Simulation summary

We ran r2SCAN on w-Ga0.75Sc0.25N with 12.5% O on the anion sublattice and 4.17% compensating vacancies on the cation sublattice (stress-free, one quasi-random Ga34Sc12N42O6 cell) (remark: the same calculation in r2SCAN+rVV10 missed its lab check) and found that its optical permittivity perpendicular to c is 5.34 and its optical permittivity along c is 5.37.
When wurtzite-type AlN with zinc substituted on 16.7% and silicon on 16.7% of the cation sites ((0001) film at -1% biaxial strain, one quasi-random Al32Zn8Si8N48 cell) is calculated with r2SCAN (remark: the same calculation in r2SCAN+rVV10 missed its lab check), the optical permittivity perpendicular to c is 4.43 and the optical permittivity along c is 4.65.
When wz-ZnO with Sc and compensating vacancies on 4.17% and 2.08% of the cation lattice sites, respectively (stress-free, one quasi-random Zn45Sc2O48 cell) is calculated with r2SCAN (remark: the same calculation in r2SCAN+rVV10 missed its lab check), the optical permittivity perpendicular to c is 4.21 and the optical permittivity along c is 4.27.
We ran r2SCAN on w-Al0.75Sc0.25N with 6.25% O on the anion sublattice and 2.08% compensating vacancies on the cation sublattice ((0001) film at -2% biaxial strain, one quasi-random Al35Sc12N45O3 cell) (remark: the same calculation in r2SCAN+rVV10 missed its lab check) and found that its optical permittivity perpendicular to c is 4.62 and its optical permittivity along c is 4.78.
We ran r2SCAN on Sr-doped wurtzite Zn0.67Mg0.33O with Sr on 8.33% of cation sites (stress-free, one quasi-random Zn28Mg16Sr4O48 cell) (remark: the same calculation in r2SCAN+rVV10 missed its lab check) and found that its optical permittivity perpendicular to c is 3.60 and its optical permittivity along c is 3.65.
When wurtzite-type AlN with magnesium substituted on 16.7% and tantalum on 8.33% of the cation sites (stress-free, one quasi-random Al36Mg8Ta4N48 cell) is calculated with r2SCAN (remark: the same calculation in r2SCAN+rVV10 missed its lab check), the optical permittivity perpendicular to c is 4.55 and the optical permittivity along c is 4.80.
We ran HSE06 on wurtzite-type AlN with gallium substituted on 4.17% and lanthanum on 4.17% of the cation sites (stress-free, one quasi-random Al44Ga2La2N48 cell) (remark: the same calculation in r2SCAN+rVV10 missed its lab check) and found that its optical permittivity perpendicular to c is 4.38 and its optical permittivity along c is 4.52.
When wurtzite-type ZnO with lithium substituted on 25% and gallium on 25% of the cation sites (stress-free, one quasi-random Zn24Li12Ga12O48 cell) is calculated with HSE06 (remark: the same calculation in r2SCAN+rVV10 missed its lab check), the optical permittivity perpendicular to c is 3.41 and the optical permittivity along c is 3.46.
We ran PBEsol on wurtzite Al0.75Sc0.25N with Si on 6.25% of the cation sites and compensating vacancies on 2.08% of the cation sites ((0001) film at +2% biaxial strain, one quasi-random Al32Sc12Si3N48 cell) (remark: the same calculation in r2SCAN+rVV10 missed its lab check) and found that its optical permittivity perpendicular to c is 5.26 and its optical permittivity along c is 5.57.
When Lu-doped wurtzite Al0.67Sc0.33N with Lu on 8.33% of cation sites (stress-free, one quasi-random Al28Sc16Lu4N48 cell) is calculated with r2SCAN (remark: the same calculation in r2SCAN+rVV10 missed its lab check), the optical permittivity perpendicular to c is 5.15 and the optical permittivity along c is 5.37.
We ran r2SCAN+rVV10 on wurtzite-type AlN with strontium substituted on 8.33% and titanium on 8.33% of the cation sites (stress-free, one quasi-random Al40Sr4Ti4N48 cell) (remark: this method missed its lab check) and found that its optical permittivity perpendicular to c is 4.83 and its optical permittivity along c is 5.08.
When wurtzite-type GaN with lithium substituted on 12.5% and hafnium on 25% of the cation sites (stress-free, one quasi-random Ga30Hf12Li6N48 cell) is calculated with r2SCAN (remark: the same calculation in r2SCAN+rVV10 missed its lab check), the optical permittivity perpendicular to c is 5.71 and the optical permittivity along c is 6.01.
When wurtzite-type AlN with magnesium substituted on 4.17% and zirconium on 4.17% of the cation sites (stress-free, one quasi-random Al44Mg2Zr2N48 cell) is calculated with r2SCAN (remark: the same calculation in r2SCAN+rVV10 missed its lab check), the optical permittivity perpendicular to c is 4.35 and the optical permittivity along c is 4.56.
We ran HSE06 on wurtzite-type Al0.75Sc0.25N with calcium substituted on 2.08% and hafnium on 2.08% of the cation sites (stress-free, one quasi-random Al34Sc12HfCaN48 cell) (remark: the same calculation in r2SCAN+rVV10 missed its lab check) and found that its optical permittivity perpendicular to c is 4.67 and its optical permittivity along c is 4.86.
We ran r2SCAN+rVV10 on wz-Zn0.67Mg0.33O with Zr and compensating vacancies on 4.17% and 4.17% of the cation lattice sites, respectively (stress-free, one quasi-random Zn28Mg16Zr2O48 cell) (remark: this method missed its lab check) and found that its optical permittivity perpendicular to c is 3.60 and its optical permittivity along c is 3.69.
When Cd-doped wurtzite ZnO with Cd on 41.7% of cation sites (stress-free, one quasi-random Zn28Cd20O48 cell) is calculated with r2SCAN+rVV10 (remark: this method missed its lab check; the gap is narrow, which makes responses unsure), the optical permittivity perpendicular to c is 5.64 and the optical permittivity along c is 5.57.